DFT results

Within HSE06 hybrid DFT, Er2CuAu (space group Fm-3m) (remark: without LO-TO splitting) is found to have a highest phonon wavenumber at q = 0 (without LO–TO splitting) of 122 cm-1.
Ag2ZnSiSTe3 (space group Cm) (on the lattice of Ag2CdSiSTe3) was studied in r2SCAN meta-GGA, where its lowest optical phonon frequency at Γ (imaginary shown as negative) equals 37.35 cm-1.
Within B3LYP, tetragonal CsKHgO$_{2}$ (space group I4mm, tetragonal) (on the lattice of CsRbHgO2) is found to have a calculated energy gap of 3.73 eV.
Sc3ZrCu2 (space group P4/mmm) (+1.2% biaxial strain in the (001) plane) was studied in r2SCAN meta-GGA, where its lowest optical phonon frequency at Γ (imaginary shown as negative) equals 93.19 cm-1.
Within GLLB-SC, orthorhombic C$_{4}$N$_{6}$ (space group Cmce, orthorhombic) (at 2 GPa) is found to have a calculated energy gap of 2.64 eV.
Within r2SCAN meta-GGA, monoclinic AgHfNbO$_{5}$ (space group C2/c, monoclinic) (remark: doubtful) is found to have a m$_{h}$* (harmonic average over directions) of 3.967 m0.
Within HSE12, orthorhombic ZrCu$_{2}$Ni$_{2}$Ga (space group Imm2, orthorhombic) (+1% biaxial strain in the (001) plane) is found to have a calculated energy gap of 0.00 eV.
tetragonal CuAl$_{3}$P$_{2}$Se$_{2}$ (space group P$\bar{4}$m2, tetragonal) (+1% biaxial strain in the (001) plane) was studied in r2SCAN meta-GGA, where its E(ε) − E(0) equals 1.470 meV per atom and its average of the two in-plane principal stresses (tension taken as positive) equals 1.108 GPa.